Simulation summary

r2SCAN+rVV10 predicts that a reconstruction of the F-bearing fluorinated (10-10) face of hexagonal wurtzite ZnO, after HF adsorption (0.7 molecules nm⁻²) (surface unit cell of 1.34 nm²) (remark: a rebuilt layer, which a real surface needn't reach; from a provisional projection) has an average ICOHP between added F and its bonded Zn neighbors (3 in all, at least one more than 0.6 Å above it) of -0.99 eV and an average F-Zn bond order (ICOBI) for added F bonded to 3 Zn (at least one of them more than 0.6 Å above the F) of 0.10.